| Crystal | Space group | Functional | Remark | ΔE<sub>mix</sub> vs. P4/mmm La<sub>2</sub>AsTe and P4/mmm La<sub>2</sub>SbTe [meV per atom] |
|---|---|---|---|---|
| La6Sb2AsTe3 | C2/m | DFT-LDA | doubtful: it includes the strain energy of another functional's geometry | -2.155 |